{"compound": "SnSiSTe3", "system": "nanosheet", "method": "HSE03", "remark": "doubtful: this k-mesh is coarse for a metal", "vacuum work function [eV]": 4.94}